{"compound": "second intermediate in the aqueous cleavage of the Ti-O bond of TiF3-OSi(OH)3 (a cluster model of a silicate of Ti) by HCl", "system": "3 further explicit waters, etchant at 1 mol/L, its parts already together, a path on which the metal first binds the new group; at this point: with the bond whole and a new group other than water on the metal", "method": "ωB97M-V/SMD//B3LYP-D4", "Wiberg bond index of the Ti–O bond to the leaving group": 0.33, "IAO charge on the central Ti atom [e]": 1.52, "IAO charge on the leaving O [e]": -0.86, "Wiberg bond index of the newly formed Ti–Cl bond": 0.86}
{"compound": "second transition state in the aqueous cleavage of the Ti-O bond of TiF3-OSi(OH)3 (a cluster model of a silicate of Ti) by HF2⁻", "system": "3 further explicit waters, etchant at 1 mol/L, a path on which the metal first binds the new group; at this point: Ti-F forms", "method": "ωB97M-V/SMD//B3LYP-D4", "Wiberg bond index of the Ti–O bond to the leaving group": 0.93, "IAO charge on the central Ti atom [e]": 1.65, "IAO charge on the leaving O [e]": -0.89, "Wiberg index of the developing Ti···F bond": 0.05}
{"compound": "transition state 3 of the Ti(OH)3-OTi(OH)3 + HF2⁻ reaction in water (Ti–O scission pathway, cluster model of TiO2)", "system": "3 further explicit waters, etchant at 1 mol/L, a path on which the metal first binds the new group; at this point: Ti-O breaks", "method": "ωB97M-V/SMD//B3LYP-D4", "Wiberg bond index of the Ti–O bond to the leaving group": 0.04, "IAO charge on the central Ti atom [e]": 1.44, "IAO charge on the leaving O [e]": -0.73}
{"compound": "the intermediate in the aqueous cleavage of the Ti-O bond of Ti(OH)3-OTi(OH)3 (a cluster model of TiO2) by H2PO4⁻", "system": "3 further explicit waters, etchant at 1 mol/L, a path on which the metal first binds the new group; at this point: with the bond whole and a new group other than water on the metal", "method": "ωB97M-V/SMD//B3LYP-D4", "Wiberg bond index of the Ti–O bond to the leaving group": 0.86, "IAO charge on the central Ti atom [e]": 1.46, "IAO charge on the leaving O [e]": -0.73}
{"compound": "second saddle point along the reaction path for Ti–O bond rupture by HF in water-solvated Ti(OH)3-OTi(OH)3 (cluster model for TiO2)", "system": "2 further explicit waters, etchant at 1 mol/L, a path on which the metal first binds the new group; at this point: Ti-O breaks", "method": "ωB97M-V/SMD//B3LYP-D4", "Wiberg bond index of the Ti–O bond to the leaving group": 0.07, "IAO charge on the central Ti atom [e]": 1.43, "IAO charge on the leaving O [e]": -0.73}